YCuIn [#189] / r2SCAN+rVV10 / width of the spectral range with hyperbolic behavior 0.00 eV / C*ab 5 / color coordinate L* 77 / a* -1 / color coordinate b* 4 / smallest eigenvalue of the plasma frequency tensor 2.44 eV